{"compound": "CuMn", "space_group": "P4/mmm, No. 123", "method": "PBEsol+DMFT", "largest long-lived d-shell local moment in the paramagnetic state [μ_B]": 3.548, "max. instantaneous d moment [μ_B]": 3.690}
{"compound": "SnBa₃O", "space_group": "Imma, No. 74", "method": "PBEsol+D3(BJ)", "remark": "doubtful: it includes the strain energy of another functional's geometry", "ΔEf [eV per atom]": -1.53}
{"compound": "In₅N₂P₂As", "space_group": "R3m, No. 160", "system": "(0001) in-plane biaxial strain of +0.8%", "method": "r2SCAN meta-GGA", "lowest zone-centre optic mode frequency (negative when imaginary) [cm-1]": 34.46}
{"compound": "Al₄TeSeS₂", "space_group": "R3m, No. 160", "system": "at p = 1 GPa", "method": "rVV10", "computed bandgap energy [eV]": 0.60}
{"compound": "Cu₃SrO₄", "space_group": "Cmmm, No. 65", "system": "uniaxial strain ∥ [010]: -1%", "method": "TM", "density of states within about 0.2 eV of the Fermi energy [states/eV per atom]": 0.391, "highest spin magnetic moment among all atomic sites [μ_B]": 0.000}
{"compound": "Si2Sb2TeSe5", "space_group": "P1", "method": "HSE06+D3(BJ)", "computed bandgap energy [eV]": 0.87}
{"compound": "RhMoZrHf", "space_group": "P4mm, No. 99", "system": "at p = 9 GPa", "method": "DFT-LDA", "computed bandgap energy [eV]": 0.00}
{"compound": "α-quartz GeO₂", "method": "DFT (PBEsol)", "computed bandgap energy [eV]": 3.37, "expt.": "band gap 6.6 eV (hexagonal, quartz type)"}
{"compound": "MgAgSn", "space_group": "F-43m", "method": "AM05+SOC", "ΔEf [eV per atom]": -0.17}
{"compound": "CrPbF₆", "space_group": "R3̄m, No. 166", "method": "r2SCAN meta-GGA", "spin polarisation in the vicinity of the Fermi level [%]": 100, "highest spin magnetic moment among all atomic sites [μ_B]": 1.793}
{"compound": "Sn₄CdSe₅", "space_group": "I4/m, No. 87", "method": "vdW-DF3-opt1", "ΔEf [eV per atom]": -0.49}
{"compound": "TlScGeCl₆", "space_group": "P312, No. 149", "method": "DFT (PBEsol)", "θD^el [K]": 146.1}